Zn on Sn's site in rutile SnO2 [P42/mnm] (charge -1, spin 1/2, about Cs symmetry, nucleus: Sn with 6 O at 2.01 to 2.08 Å, 4.69 Å from the atom with the most spin) was studied in r²SCAN on HSE06 geometries (remark: the isotropic part lacks core polarization), where its isotropic ¹¹⁹Sn hyperfine coupling constant A_iso equals 26.4 MHz and its anisotropic part (A∥ − a)/2 of the ¹¹⁹Sn hyperfine interaction equals 0.45 MHz.